DFT results

When the (110) surface plane of Cs2Pd3S4 (Fmmm) (8.1 Å thick film) is calculated with GGA-PBEsol, the surface energy is 0.8 J m⁻².
We ran PET-OMat-S+D3(BJ) (machine-learned potential) on the (010) surface plane of Cd2PbSeTe2 (Cm) (6.8 Å thick film) and found that its surface energy is 0.3 J m⁻².
We ran MACE-MPA-0 (machine-learned potential) on the (110) surface of galena (PbS) (Fm-3m) (12.5 Å film) and found that its surface energy is 0.2 J m⁻².
We ran GGA-PBEsol on the (100) surface plane of GeO4Ti (I-4m2) (3.7 Å thick film) and found that its surface energy is 0.7 J m⁻².
We ran MS0 on the (010) surface of ZrTi2WN2 (Amm2) (10.4 Å film) (remark: doubtful: it includes the strain energy of another functional's geometry) and found that its surface energy is 2.0 J m⁻².
We ran r2SCAN+SOC on the (110) surface of Nb5Ru3 (P4/mmm) (4.5 Å film) (remark: doubtful: it includes the strain energy of another functional's geometry) and found that its surface energy is 2.3 J m⁻².
When the (100) surface plane of NbPd2 (I4/mmm) (5.0 Å thick film) is calculated with mBEEF (remark: doubtful: it includes the strain energy of another functional's geometry), the surface energy is 2.1 J m⁻².
We ran HSE on the (110) surface plane of Al4Ni5Sc (P4/mmm) (4.1 Å thick film) (remark: doubtful: it includes the strain energy of another functional's geometry) and found that its surface energy is 1.6 J m⁻².
We ran r²SCAN on the (001) surface plane of CoPt (P4/nmm) (21.7 Å thick film) and found that its surface energy is 1.8 J m⁻².
We ran r²SCAN on the (10-10) surface of YTaN2 (R-3m) (3.7 Å film) and found that its surface energy is 2.1 J m⁻².
We ran HISS on the (010) surface plane of Co3IrRu (Imm2) (3.5 Å thick film) (remark: doubtful: it includes the strain energy of another functional's geometry) and found that its surface energy is 1.6 J m⁻².
We ran GGA-PBEsol on the (11-20) surface plane of C4Hf2TiW (R3m) (4.7 Å thick film) and found that its surface energy is 3.7 J m⁻².
When the (110) surface plane of rock-salt ruthenium monohydride (7.0 Å thick film) is calculated with PET-MAD-S 1.6 (machine-learned potential), the surface energy is 2.6 J m⁻².
When the (100) surface plane of C2Hf4N3Zr (C2/m) (9.3 Å thick film) is calculated with r²SCAN, the surface energy is 2.9 J m⁻².
We ran r²SCAN on the (11-20) surface of FeCo6Pd (P3m1) (5.0 Å film) and found that its surface energy is 2.2 J m⁻².
When the (110) surface of MgRuNiAl (F-43m) (12.6 Å film) is calculated with r²SCAN, the surface energy is 2.0 J m⁻².
We ran OFR2 on the (100) surface of LaAu6 (C2/c) (7.7 Å film) (remark: doubtful: it includes the strain energy of another functional's geometry) and found that its surface energy is 1.0 J m⁻².
We ran GGA-PBEsol on the (110) surface of In2Ge (Fm-3m) (7.2 Å film) and found that its surface energy is 0.5 J m⁻².
We ran SevenNet-l3i5 (machine-learned potential) on the (11-20) surface plane of Co3Zn (R-3m) (3.8 Å thick film) and found that its surface energy is 2.1 J m⁻².
When the (010) surface plane of IrMgP (P2_1/c) (5.2 Å thick film) is calculated with GGA-PBEsol, the surface energy is 1.5 J m⁻².
We ran HSE12 on the (110) surface plane of BeCl3Cs (C2/m) (14.0 Å thick film) (remark: doubtful: it includes the strain energy of another functional's geometry) and found that its surface energy is 0.1 J m⁻².
We ran vdW-DF2 on the (100) surface plane of Cu8Ir (I4/mmm) (7.6 Å thick film) and found that its surface energy is 1.3 J m⁻².
We ran GGA-PBEsol on the (110) surface of Sc2RhZn (Fm-3m) (4.6 Å film) and found that its surface energy is 1.3 J m⁻².
We ran GGA-PBEsol on the (10-10) surface of MnNi5 (P-62m) (14.8 Å film) and found that its surface energy is 2.8 J m⁻².